{"formula": "β-Si3N4", "sg": "P63/m", "case": "(C_N + Mg_Si) complex, charge 0, spin 1/2, on the N site with 3 Si at a mean 1.73 Å, about C1 symmetry, nucleus: Mg with 3 N at 1.90 to 1.92 Å and 1 C at 2.27 Å, part of the defect, 2.27 Å from the atom with the most spin", "xc": "DD-PBE0 on HSE06 geometries", "remark": "the isotropic part lacks core polarization", "²⁵Mg Fermi contact term a_iso [MHz]": -5.02, "b(²⁵Mg) = (A∥ − a)/2 [MHz]": -2.25}
{"formula": "gas-phase protolysis Ta((CH3)3CN)(N(CH3)2)3 + CH3OH → Ta((CH3)3CN)(N(CH3)2)2(CH3O) + HN(CH3)2", "xc": "r2SCAN-D4//ωB97X-D3(BJ)", "remark": "the same calculation in ωB97M-V missed its lab check on activation energies", "ΔH‡ (298 K, singlet path, vs. separated reactants) [kJ mol⁻¹]": -33.4}
{"formula": "wurtzite AlN", "sg": "P63mc", "case": "B on Al's site next to C on N's site, charge +2, spin 1/2, about Cs symmetry, nucleus: Al with 4 N at 1.88 to 1.93 Å, 4.97 Å from the atom with the most spin, mean of 2 alike", "xc": "PBEsol on HSE06 geometries", "remark": "the sign means little, as η is near 1", "quadrupole coupling constant CQ(²⁷Al) [MHz]": 2.30}
{"formula": "elementary step CH3OH* → CH3O* + H* on the Ru(10-15) surface precovered by 1.2 chd nm⁻²", "case": "1.69 nm² cell, chd: 1,3-cyclohexadiene", "xc": "harmonic transition-state theory on optB88-vdW//rev-vdW-DF2", "remark": "the same calculation in rev-vdW-DF2 missed its lab check on clean surfaces' barriers", "log₁₀ of the forward rate constant kf (s⁻¹) at 200 °C": 8.7, "log₁₀ of the forward rate constant kf (s⁻¹) at 300 °C": 9.4, "log₁₀ of the forward rate constant kf (s⁻¹) at 400 °C": 10.0, "log10 of the reverse rate constant in s⁻¹ at 300 °C, per site at unit coverages": 1.0}
{"formula": "(-111)-oriented monoclinic HfO2 after surface hydroxylation (2.3 × 10¹⁴ terminal and 2.3 × 10¹⁴ bridging OH groups/cm²)", "case": "surface O atom (bonded to Hf, and to P of the adsorbate; 0.1 Å above the adsorbate-free surface's top heavy atom) beside reacted PCl3 (split into Cl2P (on Hf and O) and Cl (on Hf)), θ = 0.76 nm⁻²", "xc": "r2SCAN+rVV10", "remark": "other products may be lower", "oxygen–hafnium bond length [angstrom]": 2.11, "surface–adsorbate O–P bond length [angstrom]": 1.54}
{"formula": "amorphous In-Zn-O with In:Zn = 1:2", "case": "metal atom (of those within 4 Å) whose 1s level changes most at an O vacancy (charge +2)", "xc": "r2SCAN ΔSCF", "remark": "not checked against measurements; a learned potential made the glass; some sites aren't minima in HSE06; some sites include a lasting rearrangement of the glass", "1σ of the In 3d CLS (N = 9 sites with In as that atom) [eV]": 0.20}
{"formula": "Q³ α-cristobalite SiO2(101) surface (4.9 SiOH nm⁻²)", "case": "gain peak (mostly the antisymmetric C-H stretch of CH2 bonded to C and O) in the infrared difference spectrum (after less before, reacting groups only, field normal to the surface, 20 cm-1 line width) of the step O-HfCl3* + glycol → O-HfCl2(OCH2CH2OH)* + HCl (earlier: HfCl4 binds at O-H and loses Cl as HCl), 1.6 nm² surface cell", "xc": "r2SCAN+rVV10", "remark": "not checked against measurements; the product may have lower forms", "infrared intensity per cell of a single line as high as the gain peak [km/mol]": 7.5}
{"formula": "aqueous-phase scission of the silicon–germanium bond in SiH2(GeH3)-GeH3 (a molecular model for SiGe) by the F⁻ ion", "case": "associative attack at 1 molar etchant, with 4 more water molecules included explicitly", "xc": "LC-ωPBE-D3(BJ)/SMD//B3LYP-D4", "remark": "this method missed its lab check; no saddle was found, so a constrained structure stands in for it", "Gibbs free energy change ΔG on going from the separated reactants to the second TS (Si–Ge scission) at 25 °C [kJ mol⁻¹]": 91.0, "G(TS3, Si-O forming) − G(separated reactants) at 25 °C [kJ mol⁻¹]": 91.2}